First-principles data

tetragonal Zn4HgS5 in I-4m2, no. 119 by LDA → lowest optical-branch frequency at the BZ center (negative for an imaginary mode) 32.08 cm⁻¹
WPt3 in I4/mmm by PBE → lowest optical-branch frequency at the BZ center (negative for an imaginary mode) 98.68 cm⁻¹
monoclinic IrPtGeSi in Pm, no. 6 by PET-OMat-S (machine-learned potential) → lowest optical-branch frequency at the BZ center (negative for an imaginary mode) 53.63 cm⁻¹
tetragonal Bi2O2Se in I4/mmm, no. 139, under biaxial strain of +1.6% in the (001) plane by MACE-MPA-0 (machine-learned potential) → lowest optical-branch frequency at the BZ center (negative for an imaginary mode) -39.12 cm⁻¹
tetragonal HfO2 in P42/nmc, no. 137, under biaxial strain of +2% in the (001) plane by PBE (remark: doubtful) → lowest optical-branch frequency at the BZ center (negative for an imaginary mode) -74.96 cm⁻¹
t-Te, +2.4% [1-100] uniaxial strain by PBE → lowest optical-branch frequency at the BZ center (negative for an imaginary mode) 79.77 cm⁻¹
cubic AlNiRhRu in F-43m, no. 216 by PET-OMat-S (machine-learned potential) → lowest optical-branch frequency at the BZ center (negative for an imaginary mode) 160.0 cm⁻¹
NiCuIn2 in P2/m by MACE-MPA-0 (machine-learned potential) → lowest optical-branch frequency at the BZ center (negative for an imaginary mode) 43.64 cm⁻¹
orthorhombic SnSi3C2Ge2 in Amm2, no. 38 by PET-OMat-S (machine-learned potential) → lowest optical-branch frequency at the BZ center (negative for an imaginary mode) -35.50 cm⁻¹
WTe2, sheet, uniaxial strain of +1.6% in the sheet plane, transverse to the shortest primitive vector, no Poisson relaxation by PBE → lowest optical-branch frequency at the BZ center (negative for an imaginary mode) 117.1 cm⁻¹
normal spinel Mg2SnO4 in Fd-3m, at 2.5 GPa by PBEsol → lowest optical-branch frequency at the BZ center (negative for an imaginary mode) 148.0 cm⁻¹, one-third of the trace of the high-frequency dielectric tensor 3.836, n∞ (orientational average) 1.958, ne − no 0.000
Ge5Si in P3m1, +2.25% biaxial strain in the (11-20) plane, other dimensions held by MACE-MPA-0 (machine-learned potential) → lowest optical-branch frequency at the BZ center (negative for an imaginary mode) 63.30 cm⁻¹